DFT results

compound  symmetry  case  method  result
tetragonal Ba8Ca  I4/mmm, No. 139  -  r2SCAN+SOC  DOS within ~0.2 eV of E_F 1.482 states/eV per atom
Rh8Cu  I4/mmm  -  optB86b-vdW  DOS within ~0.2 eV of E_F 1.702 states/eV per atom
orthorhombic CuIn2La  Cmcm, No. 63  -  DFT-HSE06  DOS within ~0.2 eV of E_F 0.343 states/eV per atom
rhombohedral Co2Fe2Ge  R-3m, No. 166  -  r2SCAN+rVV10  DOS within ~0.2 eV of E_F 0.474 states/eV per atom; spin polarization near the Fermi level -27.92 %; largest on-site spin moment 2.877 μB
NbNi3  -  slab cut parallel to the (001) plane, about 14 Å thick, with Ta for the outermost Nb  SOGGA  DOS within ~0.2 eV of E_F 0.633 states/eV per atom
rhombohedral Co3RhRu3  R3m, No. 160  -  vdW-DF2  DOS within ~0.2 eV of E_F 1.271 states/eV per atom; spin polarization near the Fermi level -18.39 %; largest on-site spin moment 1.499 μB
ZrTi6Ge4  R-3m  (0001) surface, 7.0 Å film  WC  DOS within ~0.2 eV of E_F 1.371 states/eV per atom
monoclinic Se6SnVZr  Cm, No. 8  -  DFT-r2SCAN  DOS within ~0.2 eV of E_F 0.396 states/eV per atom; spin polarization near the Fermi level 61.13 %; largest on-site spin moment 1.441 μB
RhNi2Te6  P-31m  (10-10) surface, 5.8 Å film  DFT-PBEsol  DOS within ~0.2 eV of E_F 0.862 states/eV per atom
K2AlF6  -  (10-10) film, about 10 Å thick (on the ordered crystal's own axes)  TM  DOS within ~0.2 eV of E_F 1.479 states/eV per atom
tetragonal Pt4RuW5  P4/mmm, No. 123  -  r2SCAN+SOC  DOS within ~0.2 eV of E_F 0.575 states/eV per atom
(001) tetragonal Bi2CSc2Ti2 surface  I4/mmm, No. 139  22.3 Å film  DFT-PBEsol  DOS within ~0.2 eV of E_F 0.708 states/eV per atom